gold cluster (n = 6) on a monolayer WSe2 support, lowest form found, unreacted with the surface by r²SCAN+rVV10 (remark: this method missed its lab check) → per-atom dissociation energy of the supported cluster into isolated adatoms 1.52 eV, excess energy per atom relative to the bulk metal 1.34 eV, Eb = (E_slab + n E_atom − E_cluster/slab)/n 2.47 eV, dissociation energy into adsorbed 4-atom and 2-atom clusters 1.87 eV, dissociation energy into adsorbed 3-atom and 3-atom clusters 2.83 eV
trisilylamine adsorbed on a free monolayer of h-BN, coverage 0.74 per nm², intact by RPBE-D3//r²SCAN+rVV10 (remark: not checked against measurements) → adsorption energy, defined as E(adsorbate/surface) − E(surface) − E(free adsorbate) -0.47 eV
tetragonal (P42/nmc) ZrO2 doped with 6.25 at.% Ce (cation basis), clamped to the polar phase's (111) plane at -1% biaxial strain, in its own lowest orientation, one quasi-random Zr30Ce2O64 cell by PBEsol (remark: the same calculation in r2SCAN+rVV10 missed its lab check) → energy difference from the polar Pca2_1 film, E − E_film(Pca2_1) 10.7 meV per formula unit
α-cristobalite SiO2(101) surface with a coverage of 4.9 F/nm², etch step (*O)3SiF + Cl(g) → (*O)2SiClF + *O• (Cl• breaking the Si-O back bond, from the Si side), 1.63 nm² cell by transition-state theory on rev-vdW-DF2//r²SCAN+rVV10 (remark: r2SCAN+rVV10 missed its lab check on barriers; a lower path may exist; semilocal DFT tends to lower or remove radicals' barriers; without the halogen atom's spin-orbit coupling) → log₁₀[r(1 Torr, 25 °C)/s⁻¹] for reaction from the gas phase (r per free site) -11.8, log₁₀[r(1 Torr, 250 °C)/s⁻¹] for reaction from the gas phase (r per free site) -4.8, log₁₀[r(1 Torr, 600 °C)/s⁻¹] for reaction from the gas phase (r per free site) -1.0
hydroxylated α-Al2O3(0001) (15.3 bridging OH/nm²), band of the bend of OH bonded to two Al and Mo (the 2nd highest in wavenumber of 4 such; one mode per cell) at the reacting site after the step O-H* + MoOCl4 → O-MoOCl3* + HCl, 1.4 nm² cell by r²SCAN+rVV10 (remark: not checked against measurements; the product may have lower forms) → integrated IR absorption intensity per cell, polarised along the surface normal 53 km/mol
InGaZnO4 quenched into the amorphous state at 3 K ps⁻¹, O atom (bonded to 1 In and 2 Ga; 3.25 Å from the defect) at an O vacancy (charge 0; the missing O was bonded to 2 In and 1 Zn; nearest metals Zn at 1.6 Å, In at 1.9 Å, In at 1.9 Å, Ga at 3.3 Å and Zn at 3.6 Å) by HSE06 on r²SCAN geometries (remark: such values missed their lab check; a learned potential made the glass) → ¹⁷O quadrupolar coupling constant C_Q 5.25 MHz
NiAs-type PtBi in P63/mmc, r2SCAN structure by r²SCAN + Boltzmann transport with a constant mean free path (remark: this method missed its lab check) → ordinary RH at 295 K (H ∥ a, low-field limit, negative if electron-like) -1.24 ×10⁻¹⁰ m³/C, ordinary Hall resistivity per unit field ρH/B at 295 K for weak B along c (negative for electron-like conduction) -1.40 ×10⁻¹⁰ m³/C, directionally averaged low-field Hall coefficient R0 at T = 295 K -1.29 ×10⁻¹⁰ m³/C
the aqueous cleavage of the Si-N bond of Si(NHSiH3)2F-NHSiH3 (a cluster model of silicon nitride) by HF with acetic acid, 3 further explicit waters, etchant at 1 mol/L, its parts already together, associative path by ωB97M-V/SMD//B3LYP-D4 (remark: this method missed its lab check) → relative electronic energy of the pre-reactive complex (separated reactants set to zero) -34.1 kJ/mol, ΔE_elec of TS1 (Si-F formation) vs. separated reactants -22.4 kJ/mol, electronic energy of formation of the first intermediate (adduct) from the isolated reactants -56.7 kJ/mol, second-step (H transfer) transition-state electronic energy relative to the reactants at infinite separation -56.3 kJ/mol, ΔE_elec of INT2 (adduct) vs. separated reactants -90.6 kJ/mol, electronic energy ΔE of the third reaction intermediate (adduct) measured from the separated reactants -92.1 kJ/mol
Ru(0001), with a quarter layer of O in hcp hollows (2×2), surface O atom (bonded to Ru, and to Si of the adsorbate; 0.9 Å above the adsorbate-free surface's top heavy atom) beside reacted SiH3 (split into SiH2 (on O and Ru) and H (on Ru)), coverage 0.99 per nm² by PBEsol ΔSCF on r²SCAN+rVV10 geometries (remark: its lab check passed, but had no case like this; other products may be lower) → O 1s core-electron binding energy (CEBE) from EF on a scale anchored to one measured line 529.24 eV
indium-doped wurtzite GaN (8.33% of cation sites), stress-free, one quasi-random Ga44In4N48 cell, lowest unconstrained path found for polarization reversal in 48 formula units by HSE06 on r²SCAN+rVV10 geometries → calculated bandgap (at the transition state) 2.79 eV
SiBr* + H* → HBr* + Si* on Mo(110) by optB88-vdW//rev-vdW-DF2 (remark: not checked against measurements) → ΔE_rxn (species adsorbed separately) 1.55 eV
gas-phase ion-pair formation e⁻ + MoCpCl(CO) → MoCpCl⁻ + CO⁺ + e⁻ by B2GP-PLYP-D3(BJ)//ωB97X-D3(BJ) (remark: not checked against measurements) → Eth (thermochemical, 0 K) 14.49 eV
cubic RuAl in Pm-3m, cubic, Mn diffusion via vacancies, on Ru's site, paired with a vacancy of Ru by r2SCAN (remark: not checked against measurements; an upper bound; activation energies built on it missed their lab check) → migration energy for three-dimensional diffusion 2.24 eV, highest saddle-point energy for solute jumps, relative to the most stable solute–vacancy pair 2.12 eV
monoclinic HfO2 in P21/c, As on Hf's site, charge -2, spin 1/2, about C1 symmetry, nucleus: O with 1 As at 1.86 Å and 2 Hf at 2.02 to 2.16 Å, 1.86 Å from the atom with the most spin by r²SCAN on HSE06 geometries (remark: this charge is never the stable one; in a test radical the isotropic part was over 25% off the all-electron value) → Fermi contact hyperfine coupling a_iso of ¹⁷O -16.7 MHz, electron–nuclear dipolar coupling constant T for ¹⁷O (A∥ = A_iso + 2T) -8.56 MHz
polar orthorhombic (Pca21) HfO2 with Ti on 6.25% of the cation sites, stress-free, one quasi-random Hf30Ti2O64 cell, single domain, axis 1 the long one and 3 along the polarization as counted from fluorite by LDA (remark: not checked against measurements) → piezoelectric coefficient e33 -1.51 C m⁻², piezoelectric coefficient e31 -1.57 C m⁻², piezoelectric coefficient e32 -1.52 C m⁻², piezoelectric coefficient e15 -0.25 C m⁻², piezoelectric coefficient e24 0.76 C m⁻²
initially clean AlN(10-10) with 1.1 adsorbed HCl molecules per nm², 0.93 nm² cell by r²SCAN+rVV10 → highest occupied energy level in the top half of the slab with respect to vacuum -6.23 eV, E_CBM − E_vac for the slab's top half -2.90 eV